With r2SCAN, we obtain for FeIO6Sr in P312 a ΔHf of -1.48 eV per atom.
With r2SCAN, we obtain for AgCsTe in Pnma a net magnetization of 0.00 μB/atom.
Calculations on BeHfNi in Pnma with PBEsol yield a ΔHf of -0.42 eV per atom.
With r²SCAN+rVV10, we obtain for Na3Mg2(CN2)2(N3)3 in C2/m a D_calc of 2.21 g/cc, an energy relative to competing phases of 46 meV atom⁻¹ and an E_coh of 4.64 eV per atom.
With PBEsol, at 300 K with vibrations, we obtain for NaRh2GaP in I4mm a V(300 K) from PBEsol including phonons of 16.46 A^3/atom.
Calculations on Ir2LuSi in R-3m with PBE yield a net magnetization of 0.00 μB/atom.
With HSE06, we obtain for La2MgPtO6 in P21/c a computed band gap of 3.96 eV.
Calculations on C6Cs4O14 in P1 with r2SCAN yield a volume of 19.6 A^3/atom.